Computed values

r2SCAN+rVV10 predicts that RaSrI3 (space group Cmc21) has a theoretical density of 5.30 g/cc, an energy relative to the most stable decomposition products of 41 meV/atom and a cohesive energy E_c of 3.38 eV/atom.
DD-RSH-CAM with spin-orbit coupling predicts that defect chalcopyrite HgGa2S4 has an offset of the lowest direct gap above the band gap calculated with DD-RSH-CAM of 0.00 eV.